Computed values

Task: estimate the DFT-r2SCAN result for RuCo2Al3 (P4/mmm).
Answer: DOS within ~0.2 eV of EF 0.327 states/eV per atom, direction-averaged ωp 4.460 eV, in-plane Drude plasma frequency 4.713 eV, Drude plasma frequency for light polarized along c 3.908 eV, directionally averaged resistivity–mean free path product 14.13 10⁻¹⁶ Ω m² and resistivity–mean free path product in the basal plane 12.26 10⁻¹⁶ Ω m²

Task: estimate the HSE12s+SOC result for RhCu2Al4 (Cmmm).
Answer: DOS within ~0.2 eV of EF 0.210 states/eV per atom